DFT results

At the r²SCAN level, Zn at the Cu(111)/Ta-terminated rock-salt TaN(111) coincidence interface (on the most loosely packed Cu site, 0.72 nm²/solute, 13:9 matched surface cells, rotated 13.9°, TaN strained by -2.3%/-2.3%) (remark: not checked against measurements; an idealized interface, with no sites tried inside the TaN; the partner has distorted) shows a segregation energy from substitutional solution in bulk copper (negative when the solute is bound) of -0.06 eV.

According to r²SCAN, Fe-doped Cu Σ5 (310)[001] symmetric tilt grain boundary (fcc) (solute at the most compressed Cu site of the GB, 1 atom per 0.81 nm²) (remark: this method missed its lab check) has a segregation energy from substitutional solution in bulk copper (negative when the solute is bound) of 0.17 eV.

At the RPBE level, Br at the Cu/TiN coincidence phase boundary with (111) planes facing each other and N-terminated TiN (1 solute per 0.66 nm², 4:3 surface unit cell match, twist angle 30°, TiN strain -2.4% and -2.4%) (remark: not checked against measurements; an idealized interface, with no sites tried inside the TiN) shows a segregation energy at the most stable site, relative to a substitutional site in bulk Cu (negative = favorable segregation) of -0.29 eV.